First-principles data

crystal & system & method & remark & ε(-1/-2) − E_VBM, In₀.₅Ga₀.₅As [eV] \\
\hline
Ga at the As site near the cation-terminated In₀.₅Ga₀.₅As(001) interface with Al₂O₃ on top & interface 2: lower cation-terminated In₀.₅Ga₀.₅As(001) against Al₂O₃, depth in In₀.₅Ga₀.₅As: 0.7 Å, nearest neighbors of site: 2 Ga + 2 In & TASK & one site in one model; a metastable level in HSE06; its depth differs with its charge; the same calculation in HSE06 missed its lab check & 0.69 \\